Computed values

Within HSE06, the (101) surface of PtCuGa4 [P4/mmm, #123] (6.7 Å film) is found to have a calculated band-gap energy of 0.00 eV. The (100) surface of BaAgGa3 [I4mm, #107] (9.0 Å film) was studied in HSE06, where its calculated band-gap energy equals 0.00 eV.